Computed values

[r2SCAN+rVV10] γ-InSe (R3m) doped with Br on 6.25% of the Se sites (1.1×10²¹ cm⁻³), bulk layered crystal, periodic array of neutral dopants, site beside 3 In (in its layer's upper half, along z), at the undoped r2SCAN+rVV10 lattice, a competing form, site symmetry m (remark: not checked against measurements): energy relative to the preferred configuration with 3m site symmetry = 0.00 eV, mean nearest-neighbour distance of bromine = 2.909 Å, minimum nearest-neighbor bond length d_min of Br = 2.819 Å, maximum nearest-neighbor (NN) distance d_max of Br = 3.089 Å, deviation of the bromine position from the ideal site = 0.22 Å, net magnetic moment per dopant = 0.83 Bohr magnetons
[r²SCAN] BP (F-43m) with O on 3.12% of the P sites (1.3×10²¹ cm⁻³), periodic array of neutral dopants, at the undoped r2SCAN lattice, a competing form, site symmetry -43m (remark: not checked against measurements): energy relative to the preferred configuration with 3m site symmetry = 0.58 eV, mean nearest-neighbour distance of oxygen = 1.881 Å, deviation of the oxygen position from the ideal site = 0.00 Å